Task: estimate the rVV10 result for 1T-hafnium diselenide (space group P-3m1) (remark: without LO-TO splitting).
Answer: ω_max(Γ) 206 cm⁻¹